## MgCdInBi (Pmmm)
r2SCAN meta-GGA results
remark: doubtful
excess enthalpy over a mechanical mixture of P4/mmm Mg2InBi and P4/mmm Cd2InBi: -14.57 meV per atom